DFT results

| formula | symmetry | case | method | remark | energy of substitution [eV] |
|---|---|---|---|---|---|
| CdZn2O3 | P3m1, No. 156 | La_Cd, 1-in-4 replacement | PBE | - | -4.47 |
| WN | P3m1, No. 156 | O_N, +1.2% (0001) epitaxial strain, dopant fraction 1/18 | LAK | doubtful: it includes the strain energy of another functional's geometry | -0.87 |
| HfZrS3Se | Pm | P substituting for S (site 3 of 3), 1 in 12 | SevenNet-l3i5 (machine-learned potential) | doubtful: it includes the strain energy of another functional's geometry | 2.03 |
| FeNi5O6 | C2/m, No. 12 | Li_Ni (site 1 of 3), 1-in-10 replacement | PBE | not the ground state; doubtful | -3.53 |
| RhPtO4 | Cmmm | Fe substituting for Pt, 1 in 4 | PBE | - | -2.23 |
| WSiC2 | P3m1, No. 156 | Ga_Si (site 2 of 2), 1-in-8 replacement | r2SCAN | doubtful: it includes the strain energy of another functional's geometry | 1.37 |
| CuS2 | Pa-3 | Mn substituting for Cu, 1 in 8 | PBE | - | -1.10 |
| ordered W0.5Mo0.5Se2 | Pmma, No. 51 | I_Se (next to 2 Mo and 1 W), 1-in-16 replacement | MACE-MPA-0+D3(BJ) (machine-learned potential) | - | 0.78 |
| scheelite LaNbO4 | - | Ba_La, 1-in-4 replacement | PBEsol | doubtful: it includes the strain energy of another functional's geometry | 4.21 |
| Ru2Cu3Al5 | P4/mmm, No. 123 | Zn_Al (next to 6 Al and 8 Ru), 1-in-20 replacement | r2SCAN | doubtful | 1.58 |
| ordered AlP0.5As0.5 | R3m, No. 160 | Cd_Al (next to 4 As), 1-in-16 replacement | revPBE+D3(BJ) | doubtful: it includes the strain energy of another functional's geometry | 1.75 |
| InGa3Al2P6 | Pmm2, No. 25 | Zn_Al, 1-in-4 replacement | LDA | doubtful: it includes the strain energy of another functional's geometry | 1.33 |
| GaS | R-3m, No. 166 | Zn_Ga, 1-in-14 replacement | PET-OMat-S (machine-learned potential) | doubtful: it includes the strain energy of another functional's geometry | 0.57 |
| ZrCoNiSi2 | I-4m2, No. 119 | Ta_Zr, 1-in-5 replacement | PET-OMat-S (machine-learned potential) | - | 1.55 |
| ZrNi4Zn | F-43m, No. 216 | Nb_Zr, 1-in-4 replacement | MACE-MPA-0 (machine-learned potential) | - | 1.00 |
| Ga2Al2N3As | P3m1, No. 156 | Fe_Ga (4-fold site), 1-in-8 replacement | PBE | doubtful | 0.80 |